Calculated properties

With rev-vdW-DF2, we obtain for the surface reaction MoO2(CH3)Cl* + H* ⟶ MoO2Cl* + CH4* on the Mo(321) slab (remark: the saddle is only one stage's, and another may be higher; DFT didn't follow the whole path) a breaking Mo-C bond distance at the TS of 2.27 Å, a d_TS(C-H), forming bond of 1.52 Å, an imaginary frequency of the transition state (magnitude, rigid slab) of 950 cm⁻¹, a Bader charge on the adsorbate in the transition state (net) of -2.08 e and an E_ZPE(TS) − E_ZPE(IS) of -0.01 eV.